Simulation summary

bare Cu(100), C atom (bonded to 3 C and Ru) of intact adsorbed Ru(EtCp)2, coverage 0.99 per nm²
functional: PBEsol ΔSCF on r2SCAN+rVV10 geometries
remark: its lab check passed, but had no case like this; partly dissociated, with a bond stretched by over 18%
core-level C 1s binding energy (from the Fermi level, calibrated to one measured line): 284.98 eV

bare (010) β-Ga2O3, C atom (in C4H10Ga; bonded to 2 H, C and Ga; C-C 1.53 Å, C-Ga 1.98 Å) of reacted GaEt3 (split into C4H10Ga (on O) and C2H5 (on Ga)), θ = 0.73 nm⁻²
functional: HSE06 ΔSCF on r2SCAN+rVV10 geometries
remark: its lab check passed, but had no case like this; the surface is metastable, as it has a lower form; other products may be lower
core-level C 1s binding energy (from the vacuum level of the adsorbate-free surface, calibrated to one measured line): 290.24 eV

OH-terminated α-cristobalite SiO2(101) bearing 4.9 single Si–OH groups per square nanometer, C atom (bonded to 2 H, N and C; one of 6 alike) of intact adsorbed Al(NEt2)3, θ = 0.61 nm⁻²
functional: HSE06 ΔSCF on r2SCAN+rVV10 geometries
remark: its lab check passed, but had no case like this; at best metastable, as a reacted form is lower
core-level C 1s binding energy (from the vacuum level of the adsorbate-free surface, calibrated to one measured line): 290.79 eV

GaAs(110), with one OH on each top Ga and one H on each top As, C atom (in C2H5Zn; bonded to 3 H and C) of the adsorbed product of the step O-H* + ZnEt2 → O-ZnEt* + C2H6, coverage 0.74 per nm²
functional: r2SCAN ΔSCF on r2SCAN+rVV10 geometries
remark: its lab check passed, but had no case like this; the surface is metastable, as it has a lower form; the product may have lower forms
core-level C 1s binding energy (from the vacuum level of the adsorbate-free surface, calibrated to one measured line): 289.24 eV

distorted cubic TaN(100) without adsorbates, C atom (bonded to H and 2 C, and to Ta of the surface) of intact adsorbed Pt(MeCp)Me3, θ = 0.65 nm⁻²
functional: RPBE ΔSCF on r2SCAN+rVV10 geometries
remark: its lab check passed, but had no case like this; the thin slab distorts; the surface is metastable, as it has a lower form; partly dissociated, with a bond stretched by over 18%; the slab is probably too thin, so it may be 0.4 eV off
core-level C 1s binding energy (from the Fermi level, calibrated to one measured line): 284.15 eV

Si3N4(0001) (β phase, OH: 6.0 nm⁻², NH: 6.0 nm⁻²), C atom (in C8H25N4Zr; bonded to 3 H and N; one of 8 alike) of reacted Zr(NMe2)4 (turned into C8H25N4Zr (with H from the slab, on O)), θ = 0.67 nm⁻²
functional: r2SCAN ΔSCF on r2SCAN+rVV10 geometries
remark: its lab check passed, but had no case like this; the surface is metastable, as it has a lower form; other products may be lower
core-level C 1s binding energy (from the vacuum level of the adsorbate-free surface, calibrated to one measured line): 291.03 eV

pristine NiSi(010) in the Pnma setting with b as the smallest lattice parameter, C atom (bonded to O and Cr, and to Si and Ni of the surface) of intact adsorbed Cr(CO)6, θ = 0.89 nm⁻²
functional: r2SCAN ΔSCF on r2SCAN+rVV10 geometries
remark: its lab check passed, but had no case like this; the thin slab distorts; the surface is metastable, as it has a lower form; at best metastable, as a reacted form is lower
core-level C 1s binding energy (from the Fermi level, calibrated to one measured line): 284.35 eV

hydroxyl-covered (0001) face of alpha-Al2O3 bearing 15.3 bridged OH groups per square nanometre, C atom (bonded to 3 H and N; one of 6 alike) of intact adsorbed Ta(NtBu)(NMe2)3, θ = 0.73 nm⁻²
functional: r2SCAN ΔSCF on r2SCAN+rVV10 geometries
remark: its lab check passed, but had no case like this
core-level C 1s binding energy (from the vacuum level of the adsorbate-free surface, calibrated to one measured line): 289.74 eV

clean wz-ZnO(10-10) surface, C atom (in C2H6N; bonded to 3 H and N; one of 2 alike) of the adsorbed product of the step Sn(NMe2)4 → Sn(NMe2)3* + NMe2*, θ = 0.75 nm⁻²
functional: HSE06 ΔSCF on r2SCAN+rVV10 geometries
remark: its lab check passed, but had no case like this; the product may have lower forms
core-level C 1s binding energy (from the vacuum level of the adsorbate-free surface, calibrated to one measured line): 290.12 eV

(001)-oriented anatase TiO2 after surface hydroxylation (4.7 × 10¹⁴ terminal OH groups/cm²), C atom (in C6H16N, which has no bond to the surface; bonded to 3 H and C; one of 3 alike) of reacted NEt3 (turned into C6H16N (with H from the slab, with no bond to the surface)), θ = 0.78 nm⁻²
functional: r2SCAN ΔSCF on r2SCAN+rVV10 geometries
remark: the real surface's full reconstruction is left out; other products may be lower
core-level C 1s binding energy (from the vacuum level of the adsorbate-free surface, calibrated to one measured line): 291.25 eV

bare (111) face of Cu2O, C atom (in C11H19O2; bonded to 3 H and C; one of 6 alike) of reacted 2,2,6,6-tetramethyl-3,5-heptanedione (enol) (split into C11H19O2 (on Cu) and H (on O)), θ = 0.81 nm⁻²
functional: PBEsol ΔSCF on r2SCAN+rVV10 geometries
remark: its lab check passed, but had no case like this; another termination may be more stable; the surface is metastable, as it has a lower form; includes a rearrangement of the slab; other products may be lower
core-level C 1s binding energy (from the vacuum level of the adsorbate-free surface, calibrated to one measured line): 289.67 eV

Si0.5Ge0.5(100)-(2×1), with one Cl on each dimer atom, C atom (in C2H4; bonded to 2 H and C, and to Si of the surface) of reacted C2H4 (inserted into a surface Ge-Si bond), coverage 0.82 per nm²
functional: r2SCAN ΔSCF on r2SCAN+rVV10 geometries
remark: one random arrangement of the alloy; other products may be lower
core-level C 1s binding energy (from the vacuum level of the adsorbate-free surface, calibrated to one measured line): 289.66 eV

Rh(111) (clean surface), C atom (in CO; bonded to O, and to Rh of the surface) of reacted Cr(CO)6 (split into C4CrO4 (on Rh) and 2 × CO (on Rh)), θ = 1.01 nm⁻²
functional: r2SCAN ΔSCF on r2SCAN+rVV10 geometries
remark: its lab check passed, but had no case like this; other products may be lower
core-level C 1s binding energy (from the Fermi level, calibrated to one measured line): 285.97 eV

O-precovered Ru(0001) (0.25 ML, hcp sites, 2×2), C atom (in CH3O; bonded to 3 H and O) of the adsorbed product of the step MeOH → OMe* + H* (MeOH dissociates at a bond to H), θ = 0.99 nm⁻²
functional: RPBE ΔSCF on r2SCAN+rVV10 geometries
remark: the product may have lower forms
core-level C 1s binding energy (from the Fermi level, calibrated to one measured line): 285.81 eV

Ni(111) (clean surface), C atom (in CO; bonded to O, and to 3 Ni of the surface) of the adsorbed product of the step CoCp(CO)2 → Co(C5H5)(CO)* + CO*, θ = 1.20 nm⁻²
functional: RPBE ΔSCF on r2SCAN+rVV10 geometries
remark: its lab check passed, but had no case like this; the product may have lower forms
core-level C 1s binding energy (from the Fermi level, calibrated to one measured line): 285.23 eV

hydroxylated hexagonal La2O3(0001) (10.0 OH/nm²), C atom (in CHO2; bonded to H and 2 O) of reacted HCOOH (split into CHO2 (on La) and H (on O)), θ = 0.83 nm⁻²
functional: r2SCAN ΔSCF on r2SCAN+rVV10 geometries
remark: its lab check passed, but had no case like this; one of several forms of this termination; the surface is metastable, as it has a lower form; other products may be lower; a little less sure, as it converged slowly
core-level C 1s binding energy (from the vacuum level of the adsorbate-free surface, calibrated to one measured line): 291.98 eV